DFT results

clean NiSi(010) with adsorbed NH2, face indexed in Pnma with b the shortest axis, molecularly adsorbed at 0.89 per nm² by rev-vdW-DF2 (remark: may include a relaxation of the slab itself; the thin slab distorts; the surface is metastable, as it has a lower form) → min. d(N–Si), adsorbate N to surface Si 1.72 angstrom